DFT results

Ta₃Si₅Ge (space group No. 5); r2SCAN-L; DOS near EF (about ±0.2 eV) 0.347 states/eV per atom